Calculated properties

Formula & Symmetry & Case & Theory & Remark & Result \\
\hline
wurtzite aluminum nitride & - & nearest-neighbor B(Al)–Ca(Al) pair, charge 0, spin 1/2, about Cs symmetry, nucleus: N with 3 Al at 1.91 to 1.92 Å, with the most spin & hybrid DFT (HSE06) & - & ¹⁴N isotropic hyperfine coupling constant 25.1 MHz; dipolar hyperfine coupling T of ¹⁴N (A∥ = A_iso + 2T) 37.1 MHz; e²Qq/h (¹⁴N) 5.65 MHz; EFG asymmetry parameter η 0.05; Voronoi atomic spin population ρ 0.823 electrons; s-projected spin magnetization within the atom's PAW sphere 0.019 electrons \\
monoclinic HfO2 & P21/c & W on Hf's site next to a vacancy of Hf, charge -3, spin 1/2, about C1 symmetry, nucleus: W with 7 O at 1.81 to 2.31 Å, part of the defect and with the most spin & PBEsol on HSE06 geometries & transition-metal guests' couplings missed their lab check; much of the isotropic part may be the PAW potential's error; the PAW potential made test molecules' isotropic parts too large; the orbital term is left out, and may be large; the isotropic part lacks core polarization & isotropic hyperfine parameter a for ¹⁸³W -114 MHz \\
adsorbed SiH₃Cl on the mixed Ru/Si-terminated (110) surface of CsCl-type RuSi with a precoverage of 14.4 Si atoms per nm² & - & slab area 0.97 × 10⁻¹⁴ cm² per cell & RPBE//rev-vdW-DF2 & the same calculation in rev-vdW-DF2 missed its lab check on clean surfaces; an adsorbed state may be short-lived; it may split as it lands; it binds differently on the clean surface & adsorption energy relative to that on the clean surface (positive = destabilized) 1.07 eV \\
KTaO3 & Pm-3m & cubic perovskite structure, in tension along [100], other stresses relaxed & HSE06 on r2SCAN geometries & the same calculation in r2SCAN missed its lab check; in r2SCAN an instability sets in before the peak & theoretical tensile strength (estimated at the strain of the r2SCAN stress peak) 33.5 GPa \\
a-HfO₂ between two TiN(001) contacts & - & Hf atom (bonded to 5 O at 2.02 to 2.19 Å, 1 F at 2.24 Å and 1 N at 2.70 Å; bonded to the added F; 2.7 Å into the amorphous HfO2 from the electrode's outer plane) at interstitial F (1.7 Å into the amorphous HfO2 from the electrode's outer plane) in a stack & r2SCAN ΔSCF & atoms' shifts narrowly missed their lab check; one small model of the interface; the stack has a lower, rebuilt form; includes a wider rearrangement of the stack; atoms move off their sites; without the defect, a final state screened by an electron from the metal, up to 1 eV under the poorly screened one; a final state screened by an electron from the metal, up to 1 eV under the poorly screened one; the frozen core made Hf's shifts 21% too large in test molecules & XPS binding-energy shift of Hf 4f from the same atom's defect-free value 1.25 eV \\
heavily doped ZnTe (F-43m) with 1.56% substitution of Zn by Na ([Na] = 2.8×10²⁰ cm⁻³) & - & ordered neutral dopants, r2SCAN+rVV10 lattice parameters of the pristine host, spin-orbit coupling neglected & DFT (r2SCAN) & not checked against measurements & Fermi level position below the valence band maximum of the undoped host at the same hole concentration with a jellium background 0.102 eV \\
clean (0001) surface of β-Si₃N₄ & - & surface N atom (bonded to 2 Si, and to Si of the adsorbate; 0.3 Å below the adsorbate-free surface's top heavy atom) beside the adsorbed product of the step SiCl3* → SiCl2* + Cl* (earlier: Si2Cl6 dissociates at its bond to SiCl3; SiCl3 = trichlorosilyl), areal coverage of 0.67 per square nanometer & HSE06 ΔSCF on r2SCAN+rVV10 geometries & its lab check passed, but had no case like this; the surface is metastable, as it has a lower form; the product may have lower forms & binding energy Eb of the nitrogen 1s level with respect to the vacuum level of the surface without adsorbates (calibrated to one measured line) 402.96 eV; N 1s BE shift from the substrate signal 0.30 eV \\
perovskite NaTaO3 & - & (110) film at -2% biaxial strain, space group Pnma, pseudocubic axes a ≤ b, single domain at 0 K and fixed strain & r2SCAN+rVV10 with PBEsol's Born charges and ε∞ & this method missed its lab check; its force constants are noisier than usual; the soft mode is very sensitive to the pseudopotentials & lowest principal value of the static dielectric constant κ 52.9; middle eigenvalue of ε_static 92.8; largest eigenvalue of the static dielectric tensor 151 \\